PBE0-D3(BJ)//ωB97X-D3(BJ) predicts that the reaction SnO(OH)(g) → SnO(g) + OH(g) (remark: not checked against measurements) has a bond dissociation energy at 0 K of 2.00 eV.

B2GP-PLYP-D3(BJ)//ωB97X-D3(BJ) predicts that the gas-phase dissociation AlMe(tBu) → AlMe + tBu (remark: not checked against measurements) has a bond dissociation energy at 0 K of 1.33 eV.

CCSD(T)//ωB97X-D3(BJ) gives the gas-phase dissociation EtCp → C7H8 (SMILES CCC1=CC=C[C]1) + H (parent molecule: ethylcyclopentadienyl radical) (remark: not checked against measurements) a bond dissociation energy at 0 K of 4.85 eV.

PBE0-D3(BJ)//ωB97X-D3(BJ) predicts that the gas-phase dissociation CrOBr2 → CrBr2 + O (remark: not checked against measurements) has a bond dissociation energy at 0 K of 4.41 eV.

PBE0-D3(BJ)//ωB97X-D3(BJ) predicts that the gas-phase dissociation ZnCl(NEtMe) → ZnCl + NEtMe (remark: not checked against measurements) has a bond dissociation energy at 0 K of 2.73 eV.

CCSD(T)//ωB97X-D3(BJ) gives the gas-phase dissociation S(O)H → SH + O (remark: not checked against measurements) a bond dissociation energy at 0 K of 4.10 eV.

B2GP-PLYP-D3(BJ)//ωB97X-D3(BJ) gives the reaction SiCl3(SH)(g) → SiCl3(g) + SH(g) (remark: not checked against measurements) a bond dissociation energy at 0 K of 3.74 eV.

PBE0-D3(BJ)//ωB97X-D3(BJ) gives the removal of one sulfur atom from an isolated MoOS molecule to leave MoO (remark: not checked against measurements) a bond dissociation energy at 0 K of 4.68 eV.

ωB97M-V//ωB97X-D3(BJ) predicts that the gas-phase dissociation SiCl2(PMe3) → SiCl2 + PMe3 (remark: not checked against measurements) has a bond dissociation energy at 0 K of 1.03 eV.

CCSD(T)//ωB97X-D3(BJ) predicts that the removal of one oxygen atom from an isolated RuOI molecule to leave RuI (remark: not checked against measurements; some of this molecule's thresholds have a large triples correction; a ground state's spin is unsure) has a bond dissociation energy at 0 K of 4.79 eV.

PBE0-D3(BJ)//ωB97X-D3(BJ) predicts that the removal of one oxygen atom from an isolated TiOI molecule to leave TiI (remark: not checked against measurements) has a bond dissociation energy at 0 K of 6.82 eV.

PBE0-D3(BJ)//ωB97X-D3(BJ) gives the gas-phase dissociation GaMe(SH) → Ga(SH) + CH3 (remark: not checked against measurements) a bond dissociation energy at 0 K of 1.20 eV.